First-principles data

Task: estimate the HSE06 result for a Ge dangling bond (backed by two Si and one Ge) near the interface of SiO2 on relaxed Si0.5Ge0.5(001) (0.5 Å into the Si0.5Ge0.5 from interface 2, total charge +1, reaction: Ge-H + H in a bond of the channel → bare Ge + H2) (remark: one path at one site in one model; this method missed its lab check).
Answer: transition-state energy relative to an isolated neutral dangling bond, gas-phase H₂ and a hole at the valence-band maximum of Si₀.₅Ge₀.₅ 1.12 eV and ΔE of the final state (reference: dangling bond alone at q = 0, free H₂, one hole at the Si₀.₅Ge₀.₅ VBM) 0.30 eV